r2SCAN gives Nb6Pt3CuNi2 (C2/m, monoclinic) (at 10 GPa) a N(E) within ~0.4 eV of E_F of 0.611 states/eV per atom.
HSEsol+SOC predicts that NbMoRuPt (Ama2, orthorhombic) has a N(E) within ~0.2 eV of E_F of 0.694 states/eV per atom.